## YbAs2O6 (P-31m)
DFT (r2SCAN) results
mean Bader effective charge QB of Yb: 1.87 e
mean Bader effective charge QB of As: 2.77 e
mean Bader effective charge QB of O: -1.24 e

## BaF3 (Pmmn)
DFT (r2SCAN) results
mean Bader effective charge QB of Ba: 1.74 e
mean Bader effective charge QB of F: -0.58 e